Simulation summary

crystal & case & theory & remark & result \\
\hline
polar orthorhombic (Pca21) HfO2 & (111) film at 0% biaxial strain & DFT (LDA) & not checked against measurements & a 5.183 angstrom; cell length b 4.977 angstrom; lattice parameter c 4.997 angstrom \\
layered hexagonal (held flat) ZnO with Mg on 33.3% of the cation sites & clamped to the wurtzite phase's (0001) plane at +1% biaxial strain, one quasi-random Zn32Mg16O48 cell & DFT (LDA) & not checked against measurements & a 3.237 angstrom; lattice parameter c 4.581 angstrom \\
B-doped layered hexagonal Al$_{0.75}$Sc$_{0.25}$N (8.33% of cation sites, layers held flat) & epitaxially strained to the (0001) plane of the wurtzite phase at +2% biaxial strain, single Al$_{32}$Sc$_{12}$B$_4$N$_{48}$ SQS & DFT (LDA) & not checked against measurements & a 3.250 angstrom; lattice parameter c 4.380 angstrom \\
wurtzite-type GaN with magnesium substituted on 33.3% and tantalum on 16.7% of the cation sites & 0 GPa, Ga$_{24}$Mg$_{16}$Ta$_8$N$_{48}$ quasirandom supercell, single configuration & DFT-PBEsol & not checked against measurements & a 3.306 angstrom; lattice parameter c 5.200 angstrom \\